Simulation summary

BaLaNO in Pca21, (100) surface, 11.1 Å film | GGA-PBEsol | γ_surf 0.63 J/m^2
Cd5SSe3Te in R3m, (11-20) surface, d_slab = 8.6 Å | Stillinger-Weber (force field) | γ_surf 0.73 J/m^2
BaScAuSe3 in P2_1/m, (010) surface, d_slab = 10.2 Å | PET-MAD-S 1.6 (machine-learned potential) | γ_surf 0.55 J/m^2
Sc5As4Se in I4/m, (110) surface, 18.1 Å film | r²SCAN | γ_surf 1.22 J/m^2
Cu2GeS2Te in Imm2, (100) surface, d_slab = 5.9 Å | r²SCAN | γ_surf 0.41 J/m^2
CoNiCu3 in R3m, (11-20) surface, d_slab = 6.2 Å | MACE-MPA-0 (machine-learned potential) | γ_surf 1.90 J/m^2
Mn3Fe3Co in R3m, (11-20) surface, d_slab = 3.6 Å | MEAM (force field) (remark: not the ground state) | γ_surf 1.96 J/m^2
Ta2CN in Cmc21, (110) surface, 8.2 Å film | HISS (remark: doubtful: it includes the strain energy of another functional's geometry) | γ_surf 2.98 J/m^2
SrBeSbH in P3m1, (11-20) surface, 12.6 Å film | HSE | γ_surf 0.75 J/m^2
Cs2ThI6 in P-3m1, (10-10) surface, d_slab = 14.5 Å | PET-MAD-S 1.6+D3(BJ) (machine-learned potential) | γ_surf 0.15 J/m^2
Al2BP2As in I-4m2, (100) surface, 5.5 Å film | GGA-PBEsol | γ_surf 0.96 J/m^2
BaHfS3 in R-3c, (10-10) surface, d_slab = 8.1 Å | PET-MAD-S 1.6 (machine-learned potential) | γ_surf 0.62 J/m^2